Calculations on Rb2KUSe4 (space group #10) with r2SCAN+rVV10 yield a Vzz(K) of -1.60 ×10²¹ V/m², an asymmetry parameter η of the K EFG tensor of 0.82, a magnitude of e²qQ/h at the K site of 2.33 MHz and a highest K NQR frequency of 1.29 MHz.
Calculations on NiPt2In4 (space group #166) with r2SCAN meta-GGA yield a Vzz(Ni) of -5.08 ×10²¹ V/m², an asymmetry parameter η of the Ni EFG tensor of 0.00, a magnitude of e²qQ/h at the Ni site of 19.9 MHz and a highest Ni NQR frequency of 9.95 MHz.
With r2SCAN meta-GGA, we obtain for cubic Laves phase TbAl2 a Vzz(Tb) of 0.00 ×10²¹ V/m², a Vzz(Al) of 1.22 ×10²¹ V/m², an asymmetry parameter η of the Al EFG tensor of 0.00, a magnitude of e²qQ/h at the Al site of 4.34 MHz and a highest Al NQR frequency of 1.30 MHz.
With r2SCAN meta-GGA, we obtain for Mg2Co3P (space group #194) a Vzz(Mg) of -1.64 ×10²¹ V/m², an asymmetry parameter η of the Mg EFG tensor of 0.00, a magnitude of e²qQ/h at the Mg site of 7.90 MHz, a highest Mg NQR frequency of 2.37 MHz, a Vzz(Co) of 2.15 ×10²¹ V/m² and an asymmetry parameter η of the Co EFG tensor of 0.55.
With r2SCAN meta-GGA, we obtain for CdAs2O6 (space group #162) a Vzz(O) of -12.5 ×10²¹ V/m², an asymmetry parameter η of the O EFG tensor of 0.62, a magnitude of e²qQ/h at the O site of 7.74 MHz and a highest O NQR frequency of 2.18 MHz.
Calculations on La3ZrO (space group #221) with r2SCAN+rVV10 yield a Vzz(La) of -18.8 ×10²¹ V/m², an asymmetry parameter η of the La EFG tensor of 0.00, a magnitude of e²qQ/h at the La site of 93.6 MHz, a highest La NQR frequency of 20.0 MHz, a Vzz(Zr) of 0.00 ×10²¹ V/m² and a Vzz(O) of 0.00 ×10²¹ V/m².
Calculations on BaYFe4O7 (space group #5) with r2SCAN+U yield a Vzz(Ba) of -9.84 ×10²¹ V/m², an asymmetry parameter η of the Ba EFG tensor of 0.77, a magnitude of e²qQ/h at the Ba site of 56.2 MHz, a highest Ba NQR frequency of 30.8 MHz, a Vzz(Y) of 2.47 ×10²¹ V/m² and an asymmetry parameter η of the Y EFG tensor of 0.10.
With r2SCAN+rVV10, we obtain for Sn3GeTe4 (space group #160) a Vzz(Sn) of -0.96 ×10²¹ V/m², an asymmetry parameter η of the Sn EFG tensor of 0.42, a Vzz(Ge) of -2.49 ×10²¹ V/m², an asymmetry parameter η of the Ge EFG tensor of 0.00, a magnitude of e²qQ/h at the Ge site of 11.8 MHz and a highest Ge NQR frequency of 1.97 MHz.
With r2SCAN meta-GGA, we obtain for Ca3Pd2In9 (space group Immm) a Vzz(Pd) of -1.34 ×10²¹ V/m², an asymmetry parameter η of the Pd EFG tensor of 0.79, a magnitude of e²qQ/h at the Pd site of 21.4 MHz and a highest Pd NQR frequency of 5.87 MHz.
With r2SCAN meta-GGA, we obtain for SrTaSbO6 (space group #163) a Vzz(O) of 6.19 ×10²¹ V/m², an asymmetry parameter η of the O EFG tensor of 0.29, a magnitude of e²qQ/h at the O site of 3.83 MHz and a highest O NQR frequency of 1.13 MHz.
With r2SCAN meta-GGA, we obtain for La2Ni8Sb (space group #38) a Vzz(La) of 2.49 ×10²¹ V/m², an asymmetry parameter η of the La EFG tensor of 0.90, a magnitude of e²qQ/h at the La site of 12.4 MHz, a highest La NQR frequency of 2.43 MHz, a Vzz(Sb) of 1.17 ×10²¹ V/m² and an asymmetry parameter η of the Sb EFG tensor of 0.41.
Calculations on Ca3Ni4Zn4 (space group #217) with r2SCAN meta-GGA yield a Vzz(Ca) of -4.07 ×10²¹ V/m², an asymmetry parameter η of the Ca EFG tensor of 0.00, a magnitude of e²qQ/h at the Ca site of 4.02 MHz, a highest Ca NQR frequency of 0.861 MHz, a Vzz(Ni) of -1.48 ×10²¹ V/m² and an asymmetry parameter η of the Ni EFG tensor of 0.00.
With r2SCAN meta-GGA, we obtain for Ni2Rh (space group #63) a Vzz(Rh) of 1.29 ×10²¹ V/m² and an asymmetry parameter η of the Rh EFG tensor of 0.07.
With r2SCAN meta-GGA, we obtain for Nd3B2N4 (space group Immm) a Vzz(B) of 2.31 ×10²¹ V/m², an asymmetry parameter η of the B EFG tensor of 0.09, a magnitude of e²qQ/h at the B site of 2.27 MHz, a highest B NQR frequency of 1.13 MHz, a Vzz(N) of 2.76 ×10²¹ V/m² and an asymmetry parameter η of the N EFG tensor of 0.48.
Calculations on Ba6Sn2NS (space group #225) with r2SCAN+rVV10 yield a Vzz(Ba) of -24.3 ×10²¹ V/m², an asymmetry parameter η of the Ba EFG tensor of 0.00, a magnitude of e²qQ/h at the Ba site of 139 MHz, a highest Ba NQR frequency of 69.3 MHz, a Vzz(Sn) of 0.00 ×10²¹ V/m² and a Vzz(N) of 0.00 ×10²¹ V/m².
Calculations on TaNbGaC (space group #186) with r2SCAN meta-GGA yield a Vzz(Ta) of 8.87 ×10²¹ V/m², an asymmetry parameter η of the Ta EFG tensor of 0.00, a magnitude of e²qQ/h at the Ta site of 680 MHz, a highest Ta NQR frequency of 146 MHz, a Vzz(Nb) of 3.42 ×10²¹ V/m² and an asymmetry parameter η of the Nb EFG tensor of 0.00.
Calculations on YPt6Ge (space group #123) with r2SCAN meta-GGA yield a Vzz(Y) of 1.11 ×10²¹ V/m², an asymmetry parameter η of the Y EFG tensor of 0.00, a Vzz(Ge) of -1.34 ×10²¹ V/m², an asymmetry parameter η of the Ge EFG tensor of 0.00, a magnitude of e²qQ/h at the Ge site of 6.34 MHz and a highest Ge NQR frequency of 1.06 MHz.
Calculations on CoZr2S4 (space group #8) with r2SCAN meta-GGA yield a Vzz(Co) of 4.75 ×10²¹ V/m², an asymmetry parameter η of the Co EFG tensor of 0.67, a magnitude of e²qQ/h at the Co site of 48.2 MHz and a highest Co NQR frequency of 9.84 MHz.
Calculations on V6NiGe (space group #200) with r2SCAN meta-GGA yield a Vzz(V) of -2.64 ×10²¹ V/m², an asymmetry parameter η of the V EFG tensor of 0.87, a magnitude of e²qQ/h at the V site of 3.32 MHz, a highest V NQR frequency of 0.654 MHz, a Vzz(Ni) of 0.00 ×10²¹ V/m² and a Vzz(Ge) of 0.00 ×10²¹ V/m².
With r2SCAN meta-GGA, we obtain for BaSrLaBiO6 (space group Pc) a Vzz(Bi) of -7.09 ×10²¹ V/m², an asymmetry parameter η of the Bi EFG tensor of 0.61, a magnitude of e²qQ/h at the Bi site of 72.4 MHz and a highest Bi NQR frequency of 11.7 MHz.
With r2SCAN+U, we obtain for K3MnO4 (space group I-42m) a Vzz(Mn) of 0.76 ×10²¹ V/m², an asymmetry parameter η of the Mn EFG tensor of 0.00, a magnitude of e²qQ/h at the Mn site of 6.09 MHz, a highest Mn NQR frequency of 1.83 MHz, a Vzz(O) of 7.66 ×10²¹ V/m² and an asymmetry parameter η of the O EFG tensor of 0.27.
Calculations on AgAsOF4 (space group #14) with r2SCAN meta-GGA yield a Vzz(O) of -14.0 ×10²¹ V/m², an asymmetry parameter η of the O EFG tensor of 0.65, a magnitude of e²qQ/h at the O site of 8.69 MHz and a highest O NQR frequency of 2.44 MHz.
With r2SCAN meta-GGA, we obtain for BaCaLa2In4 (space group #166) a Vzz(Ba) of -1.17 ×10²¹ V/m², an asymmetry parameter η of the Ba EFG tensor of 0.00, a magnitude of e²qQ/h at the Ba site of 6.67 MHz, a highest Ba NQR frequency of 3.33 MHz, a Vzz(Ca) of 0.11 ×10²¹ V/m² and an asymmetry parameter η of the Ca EFG tensor of 0.00.
With r2SCAN+rVV10, we obtain for La2Te (space group #139) a Vzz(Te) of 1.54 ×10²¹ V/m² and an asymmetry parameter η of the Te EFG tensor of 0.00.